Computed values

formula, space group, case, functional, remark, formation energy [eV]
C15 Rh2Y, -, "neutral B at an interstitial site (B(i)), 24-atom cell, Rh-rich", PBEsol, -, 1.35
trigonal ordered GaP0.5As0.5, "P3m1, No. 156", "neutral missing Ga atom (VGa) (site 5 of 6), 36-atom cell, from the pure elements", r2SCAN, doubtful: it includes the strain energy of another functional's geometry, 4.69
spinel S4Sc2Zn, -, "neutral Sc interstitial (Sc(i)), 28-atom cell, from the pure elements", PET-OMat-S (machine-learned potential), -, -1.00
tetragonal ordered Cd0.5Zn0.5S, "P-4m2, No. 115", "neutral O at an interstitial site (O(i)), 32-atom cell, from the pure elements", PBE+D3, doubtful: it includes the strain energy of another functional's geometry, 0.28
monoclinic La-Pd-Zn-Sn compound La2Pd2ZnSn, "Pc, No. 7", "neutral Pd on the Sn site (PdSn), 24-atom cell, from the pure elements", PBEsol, -, 0.27
NbSi2, P3212, "neutral Si vacancy, 27-atom cell, Nb-rich", SevenNet-0 (machine-learned potential), -, 0.61
orthorhombic titanium tantalum silicide (TiTaSi4), "F222, No. 22", "neutral Ti on the Ta site (TiTa), 36-atom cell, from the pure elements", MACE-MPA-0 (machine-learned potential), -, -0.29
trigonal PtSSe, "P-3m1, No. 164", "neutral H at an interstitial site (H(i)), 24-atom cell, from the pure elements", rVV10, doubtful: it includes the strain energy of another functional's geometry, 0.93
triclinic BiSb3Se2Te4, "P1, No. 1", "neutral missing Sb atom (VSb) (site 2 of 3), 30-atom cell, from the pure elements", PBE+D3(BJ), -, 1.84
orthorhombic molybdenum rhenium sulfide (Mo3ReS8), "Pmm2, No. 25", "neutral missing Mo atom (VMo) (site 2 of 3), 24-atom cell, from the pure elements", PBE+D3(BJ), -, 4.68
trigonal hafnium zirconium titanium sulfide (HfZrTi2S8), "P3m1, No. 156", "neutral Zr on the Ti site (ZrTi) (site 2 of 2), 36-atom cell, from the pure elements", PBE+D3(BJ), -, -0.88
cubic BaMoO3, -, "neutral missing O atom (VO), 40-atom cell, from the pure elements", PBEsol, doubtful, 5.88